Simulation summary

Formula; Symmetry; Case; Functional; Result
Li5NbO5; C2/m; (110) surface; r2SCAN meta-GGA; γ_surf 0.71 J/m2
CuPd2Ti2; Cmcm; non-spin-polarized; r2SCAN meta-GGA; volume 14.9 Å^3/atom
CaPd3P2; C2/m; (311) surface; r2SCAN meta-GGA; γ_surf 0.99 J/m2
Bi2NiO6; P4_2/mnm; -; DFT (HSE06); E_g (HSE06 starting point for G₀W₀) 0.63 eV
AuBiLi2; F-43m; -; r²SCAN+rVV10; net magnetic moment μ 0.00 μB/atom
X2-Sc2SiO5; C2/c; -; diffusion Monte Carlo on cohesion (with LDA's fixed nodes); DMC atomization energy per atom 6.87 eV atom⁻¹
Co4Fe3Mn; Im-3m; compare: elements; DFT (PBEsol); "GGA-PBEsol atomic volume 11.07 Å^3/atom; E_form at the PBEsol level 0.001 eV atom⁻¹; largest magnetic moment on any atom in GGA-PBEsol 2.88 Bohr magnetons"
Ti2NbTl; Cmcm; (100) surface; r2SCAN meta-GGA; electron work function 3.40 eV